We ran r2SCAN+rVV10 on the band of the O-H stretch of weakly hydrogen-bonded OH bonded to Si (the lower in wavenumber of 2 such; 2 modes per cell) at the reacting site before the step O-H* + HfI4 → O-HfI3* + HI on OH-terminated α-cristobalite SiO$_{2}$(101) with 4.9 single Si-OH groups per nm² (1.6 nm² per periodic cell) (remark: not checked against measurements) and found that its absolute IR intensity A per cell (E-field perpendicular to the surface) is 37 km/mol.
When the band of the scissor of NH2 bonded to Hf and Si (2 modes per cell) at the reacting site after the step N-H* + N-HfCl3* → (N)2HfCl2* + HCl (earlier: HfCl4 binds at N-H and loses Cl as HCl) on β-Si$_{3}$N$_{4}$(0001) with surface densities of 6.0 nm⁻² for NH$_{2}$ and 6.0 nm⁻² for NH (1.5 nm² per periodic cell) is calculated with DFT (PBEsol) (remark: not checked against measurements; another conformer than in r2SCAN+rVV10; the product may have lower forms), the absolute IR intensity A per cell (E-field perpendicular to the surface) is 20 km/mol.